First-principles data

Crystal	Space group	System	Theory	avg. 1NN radial relaxation around the defect (+ outward, − inward) [Å]	Maximum host-atom displacement [Å]
C54-titanium disilicide	-	neutral missing Ti atom, supercell size: 36 atoms	GGA-PBEsol	-0.039	0.126
SiC	P63/mmc	neutral Si vacancy, 36-atom cell	GGA-PBEsol	0.065	0.428
α-dirhodium trioxide	-	neutral missing O atom, supercell size: 40 atoms	GGA-PBE	-0.081	0.112
B1 zirconium(IV) carbide	-	neutral missing C atom, supercell size: 32 atoms	GGA-PBEsol	0.078	0.078
MgMn4O8	R-3m	neutral Mn vacancy (site 2 of 2), 26-atom cell	GGA-PBEsol	0.081	0.113
ordered Na0.5Li0.5NbO3	R3	neutral missing Li atom, supercell size: 40 atoms	GGA-PBE	0.121	0.159
ordered Ge0.5Si2.5N4	I-4	neutral missing Si atom (site 2 of 2), supercell size: 28 atoms	GGA-PBE	0.124	0.200
Ti5ZrN6	C2/m	neutral Zr-on-Ti antisite (site 1 of 3), supercell size: 24 atoms	GGA-PBE	0.061	0.064
InGaZnO4 (indium gallium zinc oxide)	R3m	neutral missing O atom (next to 3 Ga), supercell size: 28 atoms	GGA-PBEsol	-0.093	0.109
Al5NiW2	P4/mmm	neutral missing Al atom (next to 6 Al, 2 Ni and 4 W), supercell size: 32 atoms	GGA-PBEsol	-0.057	0.136
MoVN2	P-3m1	neutral Mo-on-vanadium antisite, supercell size: 36 atoms	r²SCAN	0.054	0.055
TiTa3C4	Pmmm	neutral missing Ta atom (site 1 of 2), supercell size: 32 atoms	GGA-PBE	0.046	0.057
zinc-blende cadmium(II) selenide	F-43m	neutral missing Cd atom, supercell size: 32 atoms	GGA-PBEsol	-0.234	0.234
Al3S4	Fd-3m	neutral missing S atom, supercell size: 56 atoms	GGA-PBEsol	-0.610	1.589
ordered Hf0.5Ti0.5N	P-6m2	neutral missing Hf atom, supercell size: 36 atoms	GGA-PBEsol	0.075	0.076
Li3CrO4 (lithium chromate(V))	Pmn2_1	neutral missing Li atom (site 2 of 2), supercell size: 32 atoms	GGA-PBEsol	0.140	0.201